According to PBEsol ΔSCF on r²SCAN+rVV10 geometries, a Ge atom (in GeH3; bonded to 3 H, and to 3 Co of the surface) of the adsorbed product of the step GeH4 → GeH3* + H* on bare Co(0001) (coverage 1.19 per nm²) (remark: not checked against measurements; a 3p hole stands in for the 3d one; the product may have lower forms) has a XPS chemical shift of Ge 3d5/2 vs. Ge bonded to 4 H in GeH4(g) (adsorbate-free surface work function added) of -2.53 eV.